DFT results

Within r2SCAN+D3(BJ), an isolated sheet of ScClI2 (space group C2/m, No. 12) (1-layer-thick film) is found to have a calculated VBM–CBM gap of 2.6 eV. AgInSn3 (space group C2/m) was studied in r²SCAN, where its N(E) within ~0.2 eV of EF equals 0.440 states/eV per atom. Within r²SCAN, the YbHgSn (11-20) surface (space group P63mc, No. 186) (slab thickness = 7.2 Å) (remark: doubtful) is found to have a workfunction of 4.1 eV. An isolated sheet of CuC2NH2Br (space group P-1, No. 2) (number of layers: 2) was studied in rVV10, where its calculated VBM–CBM gap equals 0.8 eV.